Simulation summary

Compound, Symmetry, Functional, Theoretical minimum direct energy gap [eV]
BaMoSe4, "I4_1/a, No. 88", HSE06@PBE, 1.289